Computed values

Formula; Symmetry; Case; Method; Remark; Effective mass of electrons [m0]
low kalsilite (AlKSiO4); -; -3% (11-20) biaxial strain; GGA-PBEsol; -; 0.49
rhombohedral perovskite RbGeI3; -; +3% biaxial strain parallel to (10-10), zero out-of-plane strain; rSCAN; doubtful: the k-mesh, or the interpolation on it, may be too coarse; 0.35
ordered AlAs0.5Sb0.5; #115; -; PBE+D3(BJ); -; 0.14
NbTaY3La3O14; #1; +0.8% (001) biaxial strain; GGA-PBEsol; doubtful; 1.58
Ga4TeSe2S; P3m1; -; PBE+D3(BJ); -; 0.11
SnO; #31; -; r2SCAN+rVV10; -; 0.35
SnCs2Br3I3; #160; -; r2SCAN meta-GGA; -; 0.32
WCu2S4; -; freestanding sheet; r2SCAN meta-GGA; -; 1.32
PbTiBa2O6; #225; -; GGA-PBE; -; 0.38
Al4B3P7; #8; +1% biaxial strain parallel to (001), zero out-of-plane strain; PBE+D3; doubtful; 0.33
HfZrSr2O6; #123; fixed Sr2ZrTiO6 cell; GGA-PBE; -; 0.49
Li6O2ClBr; P4/mmm; -; PBEsol+D3(BJ); doubtful; 0.41